At the DFT (PBEsol) level, NaCl-type MgO supercell (16 f.u.) with 2 Al substituting for Mg and 1 Mg vacancy (minimum-energy configuration among those sampled, fully optimized, I4/mmm symmetry, a ≤ b ≤ c in pseudocubic notation) (remark: the same calculation in r2SCAN+rVV10 missed its lab check) shows a soft-mode frequency along the a axis of 134 cm-1, a frequency of the soft mode polarized along b of 291 cm-1, an ω$_{soft}$ (E ∥ c) of 291 cm-1, a soft-mode share of the a-axis lattice permittivity of 0.77, a relative contribution of the soft mode to the lattice dielectric constant along b of 0.10 and a ratio of the soft-mode dielectric strength to the ionic permittivity along c of 0.10.
At the HSE06 ΔSCF on r2SCAN geometries level, an O atom (neighbours Ga at 1.79 Å (which has 4 O), Ga at 1.87 Å (4 O), Ga at 2.08 Å (5 O)) in a-In-Ga-O (cation ratio In:Ga = 1:2) (quenched sample no. 4, free of defects) (remark: not checked against measurements; a learned potential made the glass) shows an O 1s chemical shift in binding energy, referenced to the average of all O sites in the defect-free film of -0.39 eV.
At the r2SCAN meta-GGA level, the $\mathrm{Fe_{Ga}}$-$\mathrm{H_{i}}$ complex in GaN (spin magnetic moments of 5 and 4 μB in charge states +1 and 0, respectively, metastable in charge state +1) (remark: one vibration describes it poorly; such values missed their lab check) shows a Huang–Rhys factor in charge state +1, starting from the geometry of charge state 0 of 9.6, an accepting-mode phonon energy ħΩ for charge state +1, along the +1/0 configuration coordinate of 47 meV, a Huang–Rhys factor in charge state 0, starting from the geometry of charge state +1 of 23 and an accepting-mode phonon energy ħΩ for charge state 0, along the +1/0 configuration coordinate of 52 meV.
According to r2SCAN meta-GGA, decohesion at a (111) layer of rhenium atoms substituting for aluminum in Al [#225] (Re in the uncleaved crystal, Re areal density 3.63 nm⁻², i.e. 1 per 4 primitive 2D cells, uncharged cell, interlayer spacing 2.30 Å at the cut) (remark: estimated from the stress that remains) has an out-of-plane expansion at the sheet of -0.10 Å.
According to LAK on r2SCAN geometries, an O atom (bonded to 3 In and 1 Ga; 2.94 Å from the defect) at interstitial H (charge +1; as a hydroxyl; nearest metals Ga at 2.5 Å, In at 2.6 Å, In at 2.8 Å, In at 2.8 Å and In at 3.1 Å) in a-InGaZnO (In:Ga:Zn = 2:3:1) (remark: such values missed their lab check; a learned potential made the glass; the sign means little, as η is near 1) has a ¹⁷O C_Q of -2.40 MHz.
According to r2SCAN+rVV10, the reaction O-H* + Co(acac)3 → O-Co(acac)2* + Hacac (first ligand exchange) on α-cristobalite SiO$_{2}$(101) terminated by 4.9 non-geminal single silanol groups per nm² (1.63 nm² slab cell) (remark: not checked against measurements) has a reactant adsorption energy (negative if bound) of -1.44 eV, an E$_{rxn}$ (separated products vs. separated reactants) of 0.40 eV, a reaction energy to the adsorbed product state, referenced to the separated reactants, before desorption of -1.11 eV and an energy of desorption of the gaseous product of 1.51 eV.
At the r2SCAN+rVV10 level, the ligand transfer F* + CCl4 → Cl* + CFCl3, which hands Cl to a top Hf atom (originally bonded to 6 F) on amorphous HfF4 (1.39 nm² cell) (remark: one site of one small amorphous model) shows a zero-point energy correction to the pre-reaction adsorption energy of 0.02 eV and a ZPE correction to the reaction energy (separated reactants → separated products) of 0.03 eV.
At the r2SCAN on HSE06 geometries level, the $\mathrm{Be_{Si}}$-$\mathrm{Cl_{C}}$ complex in 4H-SiC (4H polytype, charge 0, spin 1/2, on the hexagonal site of C and the quasi-cubic site of Si, about C1 symmetry, nucleus: Be with 3 C at 1.80 to 1.81 Å and 1 Cl at 2.23 Å, part of the defect, 3.89 Å from the atom with the most spin) shows an isotropic hyperfine coupling constant for ⁹Be of -0.02 MHz, a ⁹Be anisotropic hyperfine parameter b (A∥ = a + 2b) of -0.10 MHz, a ⁹Be quadrupole coupling constant of 2.02 MHz and an integrated spin magnetization in the atom's Voronoi volume of 0.003 electrons.
At the r2SCAN molecular dynamics level, the recoil ejection of H2O from the surface of amorphous InGaZnO$_{4}$ loaded with 6.0 nm⁻² HCl, starting from the bare surface (COM kick to H$_{2}$O along the outward normal, E$_{recoil}$ = 2.936 eV, 1 O-Ga bond to slab, group's O at depth 1.87 Å from topmost atom, A$_{cell}$ = 1.16 nm², T = 0 K, one run) (remark: may be off, as the trajectory didn't conserve energy well; a learned potential made the glass) shows a max atomic displacement (slab atoms, at the time of H$_{2}$O escape) of 0.60 Å.
At the RPBE on rescaled r2SCAN geometries level, one C atom captured by the N monovacancy in Ta$_{5}$N$_{6}$ [#193] (carbon with 5 Ta and 1 N in its coordination shell) (remark: not checked against measurements; the real crystal is probably full of vacancies, unlike this ideal one) shows a vacancy trapping energy of interstitial carbon neglecting zero-point energy (positive when trapping is favorable) of 5.07 eV and a vacancy trap binding energy for the carbon interstitial (attraction positive, r2SCAN ZPVE included) of 5.08 eV.
According to r2SCAN+rVV10, a 2-atom W cluster on bare C54-TiSi2(001) (lowest form found, unreacted with the surface) (remark: this method missed its lab check; rests on an intact structure that is metastable against reacting with the surface; the thin slab distorts; the surface is metastable, as it has a lower form) has a −E$_{form}$ per atom of the adsorbed cluster, relative to isolated adatoms (positive = stable) of 0.67 eV, a detachment energy of one atom to an isolated adatom of 1.34 eV, a formation energy per metal atom (reference: bulk metal) of 2.60 eV and a cluster binding energy per atom with respect to atoms in vacuum (> 0 if bound) of 5.75 eV.
At the r2SCAN meta-GGA level, an O atom (neighbours Zn at 2.04 Å (which has 5 O), Zn at 2.07 Å (4 O), In at 2.08 Å (5 O), Zn at 2.15 Å (4 O); 2.41 Å from the defect) at an O vacancy (charge +2; the missing O was bonded to 1 In and 3 Zn; nearest metals Zn at 2.2 Å, Zn at 2.2 Å, Zn at 2.3 Å, In at 2.4 Å and Zn at 3.0 Å) in a-InGaZnO (In:Ga:Zn = 1:3:6) (remark: not checked against measurements; a learned potential made the glass; includes a lasting rearrangement of the glass; without the cell's charged background, about 0.2 eV higher per unit of positive charge; with the core hole its sign may differ) shows an initial-state O 1s core-level binding energy shift relative to the O average in the defect-free film of 0.33 eV and a defect-induced initial-state shift in the O 1s binding energy of the same atom of 1.19 eV.
According to r2SCAN meta-GGA, an O vacancy holding one H (charge 0; as H on metal; the missing O was bonded to 1 In, 1 Ga and 1 Zn; nearest metals Zn at 1.7 Å, Ga at 2.0 Å, In at 2.6 Å, Ga at 3.1 Å and Ga at 3.3 Å) in amorphous In-Ga-Zn oxide (In:Ga:Zn = 1:2:1) (remark: not checked against measurements; a learned potential made the glass; it may ionize in a larger cell; this form is never the stable one in HSE06) has a standard deviation of the full EPR spectrum due to In, Ga and H hyperfine splittings of 174.0 mT, a standard deviation of the full EPR spectrum due to In, Ga and H hyperfine splittings excluding the largest-contributing nucleus of 121.4 mT and a spin delocalization (participation ratio, fraction of the ~170-atom cell) of 0.034.
According to optB88-vdW//rev-vdW-DF2, the surface step Mo(C$_{6}$H$_{6}$)(CO)$_{3}$* → Mo(cyclo[CCHCHCHCHCH])(CO)$_{3}$* + H* on an Mo(110) surface pre-dosed with 9.1 CO per nm² (simulation cell of 1.75 nm² in the surface plane) (remark: the same calculation in rev-vdW-DF2 missed its lab check on clean surfaces' barriers; the barrier may be too high, as the path starts above the reactants' lowest state; any barrier to entering the layer is left out) has an apparent activation barrier, referenced to the gas-phase reactant of -1.69 eV.
At the HSE06 ΔSCF on r2SCAN+rVV10 geometries level, a Cl atom (bonded to Ga of the surface; accepting 3 H bonds from O) of reacted SiMe3Cl (split into C3H9Si (on O) and Cl (on Ga)) on (010) β-Ga$_{2}$O$_{3}$ hydroxylated to 5.8 bridging and 5.8 terminal OH/nm² (adsorption density 0.73 nm⁻²) (remark: its lab check passed, but had no case like this; other products may be lower) shows a Cl 2p3/2 binding energy (referenced to the vacuum level of the adsorbate-free surface, calibrated to one measured line) of 203.40 eV.
According to HSE06-D3(BJ)//r2SCAN+rVV10, the reaction Hf* + 4 Cl* + 2 iPrOH(g) → Hf vacancy + HfCl2(OiPr)2(g) + 2 HCl(g) at a top Hf atom (originally bonded to 4 O and 3 Cl) on chlorinated monoclinic HfO2(-111), with 9.2 Cl per nm² (1.31 nm² cell) (remark: r2SCAN+rVV10 missed its lab check on which materials etch; includes the strain of a crowded layer; may include a rearrangement of the surface) has an overall reaction energy per removed atom of 2.07 eV.
At the r2SCAN+rVV10//rev-vdW-DF2 level, the reaction Ti(N(CH3)2)2Cl2* → Ti(N(CH3)2)Cl2* + N(CH3)2* on Al-terminated Al3Ti(110) precovered with 17.1 H per nm² (simulation cell of 1.4 nm² in the surface plane) (remark: the same calculation in rev-vdW-DF2 missed its lab check on clean surfaces' barriers; the layer rearranges into a higher form than its reference, and a lower one may exist; the search may have missed a lower arrangement of the layer) shows a reaction barrier measured from the adsorbed reactant of 0.68 eV, an apparent activation barrier, referenced to the gas-phase reactant of -0.86 eV and a difference in gas-referenced transition-state energy between the covered and clean surfaces (covered − clean) of 0.74 eV.
According to r2SCAN+rVV10, the Si(111) surface, reconstructed (2×2) with adatoms and rest atoms and initially bare, after adsorbing 2.0 HF per square nanometre (lateral cell area of 1.53 nm²) (remark: a rebuilt layer, which a real surface needn't reach; from a provisional projection) has an arithmetic mean of the F-Si ICOHP over added F atoms bonded to 1 Si of -7.92 eV and an average F–Si ICOBI of added F atoms coordinated to 1 Si of 0.64.
At the TASK level, nitrogen substituting for oxygen together with added hydrogen near the amorphous Al$_{2}$O$_{3}$/amorphous InGaZnO$_{4}$ interface (6.6 Å into the a-InGaZnO$_{4}$ from interface 2) (remark: one site in one model; a metastable level in HSE06; includes a wider rearrangement of the stack; its depth differs with its charge; the same calculation in HSE06 missed its lab check) shows an ε(+2/+1) − E$_{VBM}$, a-InGaZnO$_{4}$ of 1.39 eV.
At the LAK ΔSCF on r2SCAN geometries level, a Ga atom (neighbours O at 1.84, 1.87 and 1.93 Å; H at 1.58 Å; nearest metal In at 3.05 Å; 1.58 Å from the defect) at an O vacancy holding one H (charge +1; as H on metal; the missing O was bonded to 1 In, 2 Ga and 1 Zn; nearest metals Ga at 1.8 Å, In at 2.3 Å, Ga at 2.8 Å, Zn at 2.9 Å and Zn at 3.2 Å) in a-InGaZnO (In:Ga:Zn = 1:4:1) (remark: not checked against measurements; a learned potential made the glass; without the cell's charged background, about 0.2 eV higher per unit of positive charge) shows a Ga 2p chemical shift in binding energy, referenced to the average of all Ga sites in the defect-free film of 0.54 eV.
At the r2SCAN meta-GGA level, the $\mathrm{N_{P}}$-$\mathrm{O_{P}}$ complex in InP (charge -1, C1 but nearly Cs symmetry, local vibrational mode: the 2nd highest of 5) shows a fractional contribution of the defect's nitrogen atom to the kinetic energy of the mode of 0.94, a mode kinetic energy fraction on In at 2.22 Å from the defect's N of 0.02 and an angle between ⟨110⟩ and the displacement of the defect N atom of 1 degrees.
According to PBEsol ΔSCF on r2SCAN+rVV10 geometries, a surface Cu atom (bonded to O; 1.0 Å below the adsorbate-free surface's top heavy atom; one of 3 alike) beside reacted SiH2(NHtBu)2 (split into C8H21N2Si (on Cu and O) and OH (with O from the slab, with no bond to the surface)) on bare Cu2O(111) (coverage 0.81 per nm²) (remark: its lab check passed, but had no case like this; another termination may be more stable; the surface is metastable, as it has a lower form; includes a rearrangement of the slab; its calibration, in a metal, may not carry over; other products may be lower; less sure for a transition metal in a compound) has a Cu 2p3/2 binding energy (referenced to the vacuum level of the adsorbate-free surface, calibrated to one measured line) of 937.51 eV.
According to ωB97M(2) with measured sublimation enthalpies and rev-vdW-DF2's formation energy of the solid, the reaction Al(CH3)3(g) + RuO4(g) → RuAl(s) + 3 CO(g) + 9/2 H2(g) + 1/2 O2(g) (remark: the same calculation in ωB97M-V missed its lab check) has a reaction enthalpy at 298 K of -1.28 eV.
According to RPBE//r2SCAN+rVV10, the reaction O-H* + Zr(NMe2)4 → O-Zr(NMe2)3* + HNMe2 (first ligand exchange) on hydroxylated hexagonal La2O3(0001), with 10.0 OH per nm² (1.20 nm² cell) (remark: not checked against measurements) has a reactant adsorption energy (negative if bound) of 0.80 eV, an E$_{rxn}$ (separated products vs. separated reactants) of -0.51 eV, a reaction energy at the most stable site found, from separated reactants to separated products of -0.54 eV and a reaction energy to the adsorbed product state, referenced to the separated reactants, before desorption of 0.91 eV.
At the r2SCAN+rVV10 on rev-vdW-DF2 geometries level, an ordered monolayer of the phosphonic acid C18H39O3P (R-PO(OH)2 → RPO3H* + ½ H2, R = octadecyl) on unmodified rhodium (111) (areal density 4.02 nm⁻², 1-molecule supercell) (remark: this kind of calculation missed its lab check; such changes were mostly too negative) shows a work function shift ΔΦ on coating of -1.75 eV.
At the ωB97X-D3(BJ) level, the gas-phase oxidative addition Ru(PhEt) + HBr → RuH(PhEt)Br (PhEt: ethylbenzene) shows a Hirshfeld charge at the Ru center of the product of 0.30 e.
At the ωB97X-D3(BJ) level, the post-reaction complex of the silylation Ga(CH$_{3}$)$_{3}$ + Si$_{2}$Cl$_{6}$ → Ga(SiCl$_{3}$)(CH$_{3}$)$_{2}$ + SiCl$_{3}$CH$_{3}$ in the gas phase (singlet state) shows a r(Ga–C) of the scissile bond of 3.91 Å, a Mayer bond order of the Ga–C bond broken in the reaction of 0.00, a length of the Si-Si bond cleaved in the reaction of 4.56 Å, a Mayer bond order of the Si-Si bond cleaved in the reaction of 0.00, a r(Ga–Si) for the bond made in the reaction of 2.41 Å and a Ga-Si Mayer bond order (bond formed by the reaction) of 0.84.
According to HISS, O-site vacancy in amorphous quaternary In–Ga–Zn–O, In:Ga:Zn = 3:1:1 (remark: a learned potential made the glass; not checked against measurements) has a standard deviation among samples of the long-range migration barrier measured from the deepest site, charge +2 of 0.28 eV.
According to ωB97M-V//ωB97X-D3(BJ), gaseous Co(Me-amd)(SiH3) (Me-amd: N,N'-dimethylacetamidinate) has a GS spin multiplicity of 4.
According to ωB97X-D3(BJ), the pre-reaction complex of the gas-phase ligand exchange Sn(CH3)4 + AlCl3 → Sn(CH3)3Cl + Al(CH3)Cl2 (multiplicity = 1) has a r(Al–C) for the bond made in the reaction of 2.25 Å and an Al-C Mayer bond order (bond formed by the reaction) of 0.47.
At the r2SCAN meta-GGA level, a free-standing 1.17 nm thick (001) film of TaAs [I41md] (8 atomic layers, unlike faces with the top one Ta-terminated, with 8.4 N atoms/nm² adsorbed in an ordered layer on the top face) shows a density of states at the Fermi energy per conductor atom of 0.381 states/(eV atom).
According to HSE06 hybrid DFT, $\mathrm{Nb_{Ga}}$ in GaP (charge +1, spin 1/2, about D2d symmetry, nucleus: Ga with 4 P at 2.35 to 2.38 Å, 3.91 Å from the atom with the most spin, mean of 8 alike) has an integrated spin magnetization in the atom's Voronoi volume of 0.014 electrons, a local s-channel spin population (PAW-sphere projection) of 0.006 electrons and a net p-electron spin within the atom's projector augmented-wave sphere of 0.010 electrons.